| crystal | symmetry | theory | Cl NQCC (absolute value) [MHz] | position of the highest-frequency peak in the chlorine NQR spectrum [MHz] |
|---|---|---|---|---|
| C10H10ClN3O2S | P-1 | r2SCAN+rVV10 | 68.1 | 34.0 |